| Formula | Symmetry | System | Method | Remark | Result |
|---|---|---|---|---|---|
| the reaction CH3CH(CH3)OH* → CH3CH(CH3)O* + H* on Mo(110) precovered with 2.3 acac per nm² | - | 1.75 nm² cell, acac: acetylacetonate | rev-vdW-DF2 | this method missed its lab check on clean surfaces' barriers; the layer has a lower arrangement that the search missed; any barrier to entering the layer is left out | transition-state level on the energy profile, with the gas-phase reactant as zero -0.42 eV |
| germanium in place of an tantalum atom in amorphous Ta39Al14N47 | - | mean over sites | PBEsol on r²SCAN geometries | not checked against measurements; a learned potential made the glass | substitutional defect formation energy (bulk Ge and bulk Ta reservoirs) 2.49 eV |
| HfO2:Tb (Pca2₁, 6.25% cation-site substitution, 1.56% of O sites vacant for charge balance) | - | stress-free, one quasi-random Hf30Tb2O63 cell | DFT (LDA) | - | one third of the trace of the static dielectric tensor at fixed strain 21.3; static dielectric constant for E ∥ a (long axis), clamped cell 19.0; ε22^S (static) 23.0; static k value along the polar c axis at fixed strain 22.0 |
| interstitially incorporated H in amorphous In–Ga–Sn–Zn–O (atomic ratio In:Ga:Sn:Zn = 2:1:1:2) | - | mean over 3 sites with 2 In + 1 Zn around the hydroxyl's O, Fermi level at the conduction band minimum, against ½H2 | hybrid DFT (HSE06) | a learned potential made the glass; not checked against measurements | ΔEf (charge +1) -1.02 eV |
| a-Si3N4 surface (4.3 NH2 nm⁻², 4.3 NH nm⁻²) | - | band of the Si-N stretch of NH2 bonded to Si (mixed with the wag of NH2 bonded to Si; the lower in wavenumber of 2 such; one mode per cell) at the reacting site before the step N-H* + SiMe3(NMe2) → N-SiMe3* + HNMe2, 1.2 nm² cell | rev-vdW-DF2 | such values missed their lab check in r2SCAN+rVV10; one small patch, and a learned potential made the glass | harmonic wavenumber 748 cm⁻¹ |
| anatase TiO2 | I41/amd, no. 141 | nickel at the titanium position, charge -1, spin 1/2, about D2d symmetry, nucleus: O with 2 Ti at 1.86 to 1.93 Å and 1 Ni at 1.98 Å, 1.98 Å from the atom with the most spin, mean of 4 alike | r²SCAN on HSE06 geometries | - | CQ(¹⁷O) -2.74 MHz; net spin within the atom's Voronoi cell 0.033 electrons |
| amorphous SiO2 sandwiched between TiN(001) electrodes with 1.7 additional O atoms/nm² | - | F on O's site (2.0 Å into the amorphous SiO2 from the electrode's outer plane; nearest its centre are F at 0.0 Å, Si at 1.6 Å and Ti at 2.2 Å) in a stack | PBEsol on r²SCAN geometries | atoms' shifts narrowly missed their lab check; one small model of the interface | defect-induced initial-state Si 2p core-level shift for one atom 1.6 Å from the defect center 0.36 eV; defect-induced initial-state Ti 2p core-level shift for one atom 2.2 Å from the defect center 0.27 eV; initial-state ΔBE(O 1s) due to the defect (single atom, lower ΔBE of 2 site types 2.5 Å from defect center) 0.12 eV; initial-state ΔBE(O 1s) due to the defect (single atom, higher ΔBE of 2 site types 2.5 Å from defect center) 0.22 eV; defect-induced initial-state N 1s core-level shift for one atom 2.6 Å from the defect center -0.11 eV; initial-state ΔBE(O 1s) due to the defect (single atom, lower ΔBE of 2 site types 2.7 Å from defect center) -0.11 eV |
| amorphous In-Zn oxide (In:Zn = 1:1) | - | In atom (bonded to 5 O; to 4 O without the defect; 2.55 Å from the defect) at interstitial H (charge +1; as a hydroxyl; nearest metals In at 2.6 Å, Zn at 2.6 Å, In at 2.6 Å, In at 2.7 Å and In at 3.2 Å) | LAK on r²SCAN geometries | such values missed their lab check, which had only other elements; a learned potential made the glass | ¹¹⁵In NQCC (C_Q) 220 MHz |
| gaseous TiCp(OH)2 | - | name: (cyclopentadienyl)dihydroxotitanium | binary-encounter-Bethe (BEB) theory on Hartree-Fock orbitals with an ωB97M-V threshold | not checked against measurements | Maxwellian electron-impact ionization rate coefficient at Te = 2 eV 6e-16 m³/s; Maxwellian electron-impact ionization rate coefficient at Te = 3 eV 4e-15 m³/s; Maxwellian electron-impact ionization rate coefficient at Te = 5 eV 2.3e-14 m³/s |
| a 5-atom Re cluster on bare AlN(10-10) | - | lowest flat-lying form | r²SCAN+rVV10 | - | shortest Re-Re distance in the cluster 2.16 Å; min. distance to a surface nitrogen atom 1.95 Å; qB(cluster) -0.47 e; Hirshfeld-partitioned net spin moment on the supported cluster 2.8 μ_B; cluster–substrate binding energy excluding the relaxation of the detached cluster (positive = bound) 12.23 eV |
| amorphous ternary oxide containing gallium and zinc in a mole ratio of 5 to 1 | - | O atom (bonded to 2 Ga and 1 Zn; 2.82 Å from the defect) at an O vacancy holding two H (charge 0; as two H on metals; the missing O was bonded to 3 Ga; nearest metals Ga at 1.9 Å, Ga at 2.1 Å, Ga at 2.6 Å, Ga at 3.0 Å and Ga at 3.4 Å) | LAK on r²SCAN geometries | such values missed their lab check; a learned potential made the glass; the sign means little, as η is near 1 | ¹⁷O quadrupolar coupling constant C_Q 5.03 MHz |
| aqueous-phase complex formation equilibrium [Ir(H2O)6]³⁺ + C2H3O2⁻ ⇄ [Ir(C2H3O2)(H2O)5]²⁺ + H2O | - | ligand, in any protonation state: acetate | r²SCAN-D4/SMD//B3LYP-D4 with no outer waters | the same calculation in ωB97M-V/SMD missed its lab check; the method's mean absolute error on like measurements is 10.1 log units | log10 of the association constant at 25 °C 19.0 |
| gas-phase proton-transfer reaction WCl2I3 + HI → WClI4 + HCl | - | - | ωB97M-V//ωB97X-D3(BJ) | this method missed its lab check on transition metals' reaction enthalpies; strong spin-orbit coupling is left out | reaction enthalpy ΔHr (298 K) 6.2 kJ mol⁻¹; ΔGr at 1 bar and 100 °C 9.8 kJ mol⁻¹; ΔGr at 1 bar and 200 °C 11.1 kJ mol⁻¹; ΔGr at 1 bar and 300 °C 12.4 kJ mol⁻¹; ΔGr at 1 bar and 400 °C 13.7 kJ mol⁻¹ |
| amorphous ternary oxide containing indium and gallium in a mole ratio of 1 to 5 | - | O atom (bonded to 1 In and 2 Ga; 3.91 Å from the defect) at an O vacancy (charge +2; the missing O was bonded to 3 Ga; nearest metals Ga at 1.4 Å, Ga at 2.2 Å, Ga at 2.4 Å, Ga at 3.4 Å and Ga at 3.5 Å) | DFT (r2SCAN) | such values missed their lab check; a learned potential made the glass; the structure isn't a minimum in HSE06; includes a lasting rearrangement of the glass | ¹⁷O quadrupolar coupling constant C_Q 5.11 MHz; asymmetry ηQ of the quadrupole coupling tensor 0.34 |
| added W atom in a-Ta3N5 | - | charge +2, Fermi level at mid-gap, mean over cells' lowest sites | DD-PBE0 on r²SCAN geometries | not checked against measurements; a learned potential made the glass; charge or spin leaves the guest in some cells; the glass settled further in some cells | solution energy referenced to the isolated W atom -10.79 eV |
| a-InGaZnO4 (low density, 5.53 g/cc) | - | O atom (of those within 4 Å) whose 1s level changes most at an O vacancy (charge +2) | LAK on r²SCAN geometries | such values missed their lab check; a learned potential made the glass; some sites include a lasting rearrangement of the glass | 33-site mean of the magnitude of C_Q = eQV_zz/h for O-17 3.90 MHz; smallest absolute ¹⁷O NQCC (C_Q) of 33 oxygen sites 1.59 MHz; largest absolute ¹⁷O quadrupole coupling constant C_Q among 33 sites 6.59 MHz; standard deviation (1σ) of the magnitude of the ¹⁷O quadrupolar coupling constant C_Q over 33 sites 1.42 MHz; absolute value of C_Q(¹⁷O), averaged over the 3 sites with 1 Ga + 3 Zn coordination 2.25 MHz |